DFT results

RPBE//rev-vdW-DF2 run on HCHO adsorbed on Ru(0001) precovered with 1.3 dmbd per nm², 1.59 nm² cell, dmbd: 2,3-dimethylbutadiene (remark: the same calculation in rev-vdW-DF2 missed its lab check on clean surfaces; the clean surface's cell may differ in width) finished: change in adsorption energy from the clean surface (positive if weaker) = 0.03 eV
rev-vdW-DF2 run on HCHO(ads) on CO-precovered Ir(111) with a CO areal density of 7.8 × 10^14 cm⁻², 1.03 nm² surface supercell (remark: this method missed its lab check on clean surfaces; the layer rearranges into a higher form than its reference, and a lower one may exist; an adsorbed state may be short-lived) finished: change in adsorption energy from the clean surface (positive if weaker) = 0.38 eV
rev-vdW-DF2 run on Si3H8 adsorbed on Ni/Si-terminated NiSi(111) precovered with 1.7 CH2CHCH2 per nm², 1.16 nm² cell (remark: this method missed its lab check on clean surfaces; an adsorbed state may be short-lived) finished: change in adsorption energy from the clean surface (positive if weaker) = -0.03 eV